## amorphous indium-zinc oxide (1:3 In:Zn), O vacancy (charge +1; the missing O was bonded to 4 Zn; nearest metals Zn at 1.9 Å, Zn at 2.1 Å, Zn at 2.3 Å, Zn at 2.4 Å and Zn at 3.4 Å)
r²SCAN results
remark: not checked against measurements; a learned potential made the glass; the structure isn't a minimum in HSE06; it may ionize in a larger cell; this form is never the stable one in HSE06
overall ESR hyperfine broadening from In, Ga and H nuclei (standard deviation σ): 12.7 mT
standard deviation of the full EPR spectrum due to In, Ga and H hyperfine splittings excluding the largest-contributing nucleus: 10.1 mT
spin participation number divided by the number of atoms in the cell (N ≈ 150): 0.102

## Sc-doped layered hexagonal GaN (50% of cation sites, layers held flat), stress-free, one quasi-random Ga24Sc24N48 cell
HSE06 on r2SCAN+rVV10 geometries results
remark: not checked against measurements
valence band offset relative to the wurtzite phase (anion-aligned): 0.88 eV
conduction-band offset relative to the wurtzite phase, aligned at the anions: -0.43 eV

## NMe3 adsorbed on amorphous Si2N2O with 1.7 NH2, 3.4 OH and 3.4 NH per nm², coverage 0.85 per nm², intact
ωB97M-V//r2SCAN+rVV10 results
remark: not checked against measurements; one small patch, and a learned potential made the glass; the surface is metastable, as it has a lower form
E_slab+ads − E_slab − E_ads,free: -0.57 eV

## wz-CoO(0001) with 5.7 bridging OH nm⁻², as a model of the native oxide on cobalt, reaction C5H7O2* + H* → Hacac at a full inhibitor layer of acetylacetone (enol) (bound by Hacac + OH* → C5H7O2* + H2O; 2.8 per nm²), 1.40 nm² cell
optB88-vdW//r2SCAN+rVV10 results
remark: r2SCAN+rVV10 missed its lab check on layers' densities and losses; this method nearly closes the oxide's gap
E_a: 1.49 eV
reaction energy excluding product desorption: 1.06 eV
reaction energy after desorption of the gaseous product: 2.35 eV
energy of desorption of the volatile product: 1.28 eV

## tetragonal Mg2Ir5GaB2 (space group P4/mbm), r2SCAN structure
r2SCAN + SOC + Boltzmann transport with a constant mean free path results
remark: the same calculation in r2SCAN missed its lab check
1/(e·abs(mean R_H)) at 295 K: 2.09 ×10²² cm⁻³
Hall mobility per nm of mean free path at 295 K: 1.53 cm²/(V s)

## α-arsenic telluride, point defect Na_As, on the 4i site with 3 Te neighbours at a mean 2.66 Å
HSE06 results
remark: a lower state may be missing; spin-orbit coupling matters here, and is left out; this method missed its lab check
E(0/2−) - E_VBM: 0.21 eV
E_CBM - E(0/2−): 0.55 eV

## molybdenite (molybdenum disulfide) (space group P6_3/mmc), point defect As_i, in the growth that favours it most, with chemical potentials relative to the elements of 0 eV for As
r2SCAN+rVV10 with HSE06 band edges results
remark: a lower state may be missing; not checked against measurements
energy of formation for net charge +3 with the electron chemical potential at the VBM: 3.19 eV
energy of formation for net charge +2 with the electron chemical potential at the VBM: 3.27 eV
energy of formation for net charge +1 with the electron chemical potential at the VBM: 3.73 eV
energy of formation for net charge 0 with the electron chemical potential at the VBM: 4.55 eV
energy of formation for net charge -1 with the electron chemical potential at the VBM: 5.17 eV
energy of formation for net charge -2 with the electron chemical potential at the VBM: 6.98 eV

## AlN (wurtzite), Ca content 12.5% and Hf content 12.5% of cation sites, stress-free, one quasi-random Al36Ca6Hf6N48 cell
HSE06 results
remark: not checked against measurements
cell length a: 3.261 Å
unit-cell dimension along the c axis: 5.075 Å